{"formula": "Ba5Mg18Si13", "sg": "P-62m", "case": "(21-30) surface, ending in BaMg over MgSi and, on the other side, ending in BaSi over BaMg", "xc": "r2SCAN", "average surface energy of the two slab faces [J m-2]": 0.88, "mean tensile surface stress τ (in-plane average) [N/m]": 0.6}
{"formula": "La6Bi2Sb3Se(001)", "sg": "C2/m", "case": "terminated by La over Bi, La and Sb and, on the other side, terminated by Sb over La and Se", "xc": "r2SCAN+rVV10", "average surface energy of the two slab faces [J m-2]": 1.32, "mean tensile surface stress τ (in-plane average) [N/m]": 0.3}
{"formula": "ZrVSi(101)", "sg": "P4/nmm", "case": "terminated by Zr over Zr and, on the other side, terminated by V over 2 Si", "xc": "r2SCAN", "average surface energy of the two slab faces [J m-2]": 2.68, "mean tensile surface stress τ (in-plane average) [N/m]": 1.0}
{"formula": "kesterite copper zinc germanium selenide(102)", "case": "terminated by Cu2ZnGeSe4 over Cu2ZnGeSe4", "xc": "r2SCAN", "average surface energy of the two slab faces [J m-2]": 0.51, "mean tensile surface stress τ (in-plane average) [N/m]": 0.5}
{"formula": "La3PdAg2In3(11-20)", "sg": "P-62m", "case": "terminated by 2 In over PdAg2 and, on the other side, terminated by In over 2 La", "xc": "r2SCAN", "average surface energy of the two slab faces [J m-2]": 0.99, "mean tensile surface stress τ (in-plane average) [N/m]": 0.6}
{"formula": "Cu3Au-type ScIr3(110)", "case": "terminated by ScIr over 2 Ir and, on the other side, terminated by 2 Ir over ScIr", "xc": "r2SCAN", "average surface energy of the two slab faces [J m-2]": 2.54, "mean tensile surface stress τ (in-plane average) [N/m]": 1.9}
{"formula": "Ba2Rh3IrGe4(101)", "sg": "P-4m2", "case": "terminated by half a plane of Ba over RhIr and, on the other side, terminated by half a plane of Ba over 2 Rh", "xc": "r2SCAN", "average surface energy of the two slab faces [J m-2]": 1.30, "mean tensile surface stress τ (in-plane average) [N/m]": 0.5}
{"formula": "C14 Laves phase ScRe2(0001)", "case": "terminated by Re over Sc and, on the other side, terminated by Sc over 3 Re", "xc": "r2SCAN", "average surface energy of the two slab faces [J m-2]": 2.77, "mean tensile surface stress τ (in-plane average) [N/m]": 2.5}
{"formula": "tetragonal palladium sulfide(100)", "case": "terminated by Pd over 2 S and, on the other side, terminated by 2 S over 3 Pd", "xc": "r2SCAN", "average surface energy of the two slab faces [J m-2]": 1.15, "mean tensile surface stress τ (in-plane average) [N/m]": 0.4}
{"formula": "SmMgPd(11-20)", "sg": "P-62m", "case": "terminated by Mg over 2 Sm and, on the other side, terminated by 2 Mg over 3 Pd", "xc": "r2SCAN", "average surface energy of the two slab faces [J m-2]": 1.03, "mean tensile surface stress τ (in-plane average) [N/m]": 1.0}
{"formula": "BaPt2Sb2(001)", "sg": "C2/m", "case": "terminated by Sb over 2 Pt and, on the other side, terminated by Ba over Pt", "xc": "r2SCAN", "average surface energy of the two slab faces [J m-2]": 0.96, "mean tensile surface stress τ (in-plane average) [N/m]": -0.3}
{"formula": "V4C3(110)", "sg": "Cmmm", "case": "terminated by C over 2 V and, on the other side, terminated by 2 V over 2 C", "xc": "r2SCAN", "average surface energy of the two slab faces [J m-2]": 3.37, "mean tensile surface stress τ (in-plane average) [N/m]": 0.1}